Computed values

[AM05] rhombohedral IrCo (R-3m), -0.8% [11-20] uniaxial strain (remark: not the ground state): density of states within about 0.2 eV of the Fermi level = 1.378 states/eV per atom, mean Fermi velocity = 3.984 10⁵ m/s, spin polarisation near the Fermi level = -4.53 %, largest spin moment on one atom = 1.286 μB, energy relative to the unstrained cell = 1.289 meV/atom, uniaxial stress, positive in tension = -4.141 GPa
[DFT (LDA)] rhombohedral ordered GaP0.25As0.25Sb0.5 (R3m): density of states within about 0.2 eV of the Fermi level = 0.034 states/eV per atom
[optB86b-vdW] monoclinic TiNb2TaC4 (P2/m), -0.8% (010) biaxial strain: density of states within about 0.2 eV of the Fermi level = 0.355 states/eV per atom
[DFT (r2SCAN)] Cu2AgSn (Fm-3m), +1.5% shear strain between [110] and [001]: density of states within about 0.2 eV of the Fermi level = 0.207 states/eV per atom, mean Fermi velocity = 13.02 10⁵ m/s, energy relative to the unstrained cell = 0.615 meV/atom, shear stress = 0.874 GPa